Simulation summary

tetragonal perovskite VPbO3, at 600 K / r²SCAN+U / median mean free path of heat-carrying phonons: 34 nm / median group velocity of heat-carrying phonons: 2.3 km/s / median lifetime of heat-carrying phonons: 16 ps
La2O2S (space group P63/mmc), at 300 K / DFT (r2SCAN) / median mean free path of heat-carrying phonons: 65 nm / median group velocity of heat-carrying phonons: 2.7 km/s / median lifetime of heat-carrying phonons: 22 ps
Cr3RbS3 (space group P63/m), at 300 K / DFT (r2SCAN) / median mean free path of heat-carrying phonons: 12 nm / median group velocity of heat-carrying phonons: 2.0 km/s / median lifetime of heat-carrying phonons: 4.1 ps
SrP2 (space group P21/c), at 300 K / DFT (r2SCAN) / median mean free path of heat-carrying phonons: 26 nm / median group velocity of heat-carrying phonons: 2.5 km/s / median lifetime of heat-carrying phonons: 10 ps
monoclinic TaS3, at 300 K / r²SCAN+rVV10 / median mean free path of heat-carrying phonons: 46 nm / median group velocity of heat-carrying phonons: 2.1 km/s / median lifetime of heat-carrying phonons: 18 ps
CoCu2SiO5 (space group C2/m), at 300 K / r²SCAN+U / median mean free path of heat-carrying phonons: 52 nm / median group velocity of heat-carrying phonons: 3.4 km/s / median lifetime of heat-carrying phonons: 13 ps
tetragonal MoBaO4, at 300 K / DFT (r2SCAN) / median mean free path of heat-carrying phonons: 15 nm / median group velocity of heat-carrying phonons: 2.2 km/s / median lifetime of heat-carrying phonons: 6.4 ps
VCrSr2O6 (space group Fm-3m), at 300 K / r²SCAN+U / median mean free path of heat-carrying phonons: 8.9 nm / median group velocity of heat-carrying phonons: 4.1 km/s / median lifetime of heat-carrying phonons: 3.5 ps
InAgSbSe4 (space group Imma), at 300 K / r²SCAN+rVV10 / median mean free path of heat-carrying phonons: 23 nm / median group velocity of heat-carrying phonons: 1.6 km/s / median lifetime of heat-carrying phonons: 12 ps
ScBa2AsO6 (space group Fm-3m), at 300 K / DFT (r2SCAN) / median mean free path of heat-carrying phonons: 72 nm / median group velocity of heat-carrying phonons: 3.5 km/s / median lifetime of heat-carrying phonons: 19 ps
CaSr5Te6 (space group C2/m), at 300 K / r²SCAN+rVV10 / median mean free path of heat-carrying phonons: 32 nm / median group velocity of heat-carrying phonons: 1.8 km/s / median lifetime of heat-carrying phonons: 17 ps
Ca3SF3 (space group R-3), at 300 K / DFT (r2SCAN) / median mean free path of heat-carrying phonons: 20 nm / median group velocity of heat-carrying phonons: 3.4 km/s / median lifetime of heat-carrying phonons: 5.5 ps
TiBa2Se4 (space group P21/m), at 300 K / r²SCAN+rVV10 / median mean free path of heat-carrying phonons: 13 nm / median group velocity of heat-carrying phonons: 1.8 km/s / median lifetime of heat-carrying phonons: 6.8 ps
BeZn3S4 (space group P-43m), at 600 K / DFT (r2SCAN) / median mean free path of heat-carrying phonons: 66 nm / median group velocity of heat-carrying phonons: 3.0 km/s / median lifetime of heat-carrying phonons: 20 ps
Ga2TeSe4 (space group I4/m), at 600 K / r²SCAN+rVV10 / median mean free path of heat-carrying phonons: 26 nm / median group velocity of heat-carrying phonons: 1.9 km/s / median lifetime of heat-carrying phonons: 12 ps
YbCaH2Cl2 (space group P4mm), at 600 K / DFT (r2SCAN) / median mean free path of heat-carrying phonons: 5.6 nm / median group velocity of heat-carrying phonons: 2.1 km/s / median lifetime of heat-carrying phonons: 2.7 ps